DFT results

HSE06 hybrid DFT run on CrNbO4 in Imma finished: volume = 10.6 Å³/atom
r2SCAN meta-GGA run on Ba2NiGe3 in Fmmm finished: volume = 26.3 Å³/atom
r2SCAN meta-GGA run on CrB3S6 in R-3 finished: volume = 20.2 Å³/atom
DFT (PBE) run on ordered Ti2Ta0.5Nb2.5 in P4/mmm finished: volume = 17.8 Å³/atom